Calculated properties

Q: What does DFT (PBEsol) give for Ga₃BP₃Bi (Amm2)?
A: The formation energy is -0.11 eV atom⁻¹.